Calculated properties

MACE-MPA-0 (machine-learned potential) predicts that Cu1 Hf1 P2 (P4/nmm, no. 129) has an elastic stiffness constant C44 of 61.58 GPa, a polycrystalline Poisson's ratio ν (Hill average) of 0.283, a longitudinal wave velocity of the polycrystalline aggregate of 4.994 km/s, an isotropic aggregate VS of 2.746 km/s and a Debye temperature derived from elastic moduli of 368.7 K.
HSE06+D3(BJ) gives ordered Mg0.5Zn0.5PbBr4 (C2/m, no. 12) a B0 of 21 GPa.
PBEsol gives Ga1 Nb1 O4 (Pnc2, no. 30) an isotropic aggregate VS of 3.416 km/s and a Debye temperature derived from elastic moduli of 519.4 K.
PBEsol gives NbZrC (P3m1) a N(E) within ~0.2 eV of EF of 0.953 states/eV per atom, an avg. Fermi velocity vF of 2.857 10⁵ m/s, a direction-averaged ωp of 4.168 eV, an intraband plasma frequency ωp (E ∥ ab) of 4.362 eV, a c-axis unscreened plasma energy of 3.748 eV and a direction-averaged resistivity scaling figure of merit (ρ0λ) of 9.355 10⁻¹⁶ Ω m².